formula; space group; case; method; remark; γ_surf [J/m2]
MnCu3Al4(110); P4/mmm; 4.1 Å thick film; DFT (PBEsol); -; 1.36
BaFeP; P4/nmm; (100) surface, 11.4 Å film; MACE-MPA-0 (machine-learned potential); -; 0.90
Hf3Mn2Ir(101); P4/mmm; 12.0 Å thick film; r2SCAN meta-GGA; doubtful: it includes the strain energy of another functional's geometry; 1.87
InGaNAs(010); Cm; 5.5 Å thick film; r2SCAN meta-GGA; -; 0.48
TlHBr2(100); I4/mcm; 7.3 Å thick film; DFT (PBEsol); -; 0.08
AuGeP2(110); I-42d; 5.9 Å thick film; DFT (PBEsol); -; 0.79
Ti8N3O2(110); C2/m; 5.0 Å thick film; DFT (PBEsol); -; 2.23
Ti5Se4; I4/m; (001) surface, 3.4 Å film; r2SCAN meta-GGA; -; 1.18
AuCu2NiSn2; C2/m; (100) surface, 19.5 Å film; DFT (PBEsol); -; 0.94
Sc5ZrP6; C2/m; (010) surface, 11.1 Å film; vdW-DF-cx; doubtful: it includes the strain energy of another functional's geometry; 1.85
Na2AgCl3(010); Immm; 11.1 Å thick film; PBEsol+D3(BJ); doubtful: it includes the strain energy of another functional's geometry; 0.43
IrIn3; Pnma; (110) surface, 11.1 Å film; r2SCAN+SOC; doubtful: it includes the strain energy of another functional's geometry; 0.89
Ni8SnAs2; P-1; (100) surface, 12.3 Å film; DFT (PBEsol); -; 1.57
Y3Sc2InN6(010); Cmmm; 21.3 Å thick film; r2SCAN+D3(BJ)-ATM; -; 1.32
Ta4Co5(100); I4/mmm; 8.0 Å thick film; DFT (PBEsol); -; 3.37
Ir8Rh2Co(001); C2/m; 11.6 Å thick film; BLYP; doubtful: it includes the strain energy of another functional's geometry; 2.22
MgGaAs(100); C2; 11.1 Å thick film; r2SCAN meta-GGA; -; 0.55
In2GeTe(110); I-42d; 4.5 Å thick film; DFT-LDA; doubtful: it includes the strain energy of another functional's geometry; 0.48
V5Pd7(110); C2/m; 10.3 Å thick film; MEAM (force field); -; 2.36
BaMgPt2Al(100); I-4m2; 6.4 Å thick film; HSE06 hybrid DFT; doubtful: it includes the strain energy of another functional's geometry; 0.93
LiInSi2O6 pyroxene(001); -; 10.1 Å thick film; mBEEF; doubtful: it includes the strain energy of another functional's geometry; 1.36
AuCu3Al2(001); I4_1/amd; 11.5 Å thick film; EAM (force field); -; 1.23
Co5Pd; P-3m1; (10-10) surface, 6.6 Å film; HSE06 hybrid DFT; doubtful: it includes the strain energy of another functional's geometry; 1.67
NbRh(110); Pmma; 7.8 Å thick film; DFT (PBEsol); -; 2.82